[B2GP-PLYP-D3(BJ)//ωB97X-D3(BJ)] electron-impact cracking of MgCl(OH) gas to Mg(OH)⁺ + Cl + 2e⁻ (remark: not checked against measurements): thermochemical threshold energy at 0 K = 12.18 eV
[ωB97M-V//ωB97X-D3(BJ)] gas-phase dissociative electron attachment e⁻ + TaCl4(dmp) → TaCl4⁻ + dmp, dmp: 3-dimethylaminopropyl (remark: not checked against measurements; a ground state's spin is unsure): thermochemical threshold energy at 0 K = 1.28 eV